Task: estimate the RPBE result for Au_5 cluster on TiN(111) with F at 100% of the next-layer N sites (lowest form found, unreacted with the surface) (remark: the same calculation in r2SCAN+rVV10 missed its lab check; a larger cell may hold a lower, longer shape; the program warned about an electronic state; a cluster changed between flat and heaped in this method; the heaped form may be barely stable, or a saddle; an idealized termination).
Answer: energy per atom relative to the bulk metal 1.00 eV and energy released per atom on forming the adsorbed cluster from free gas-phase atoms (positive if exothermic) 1.46 eV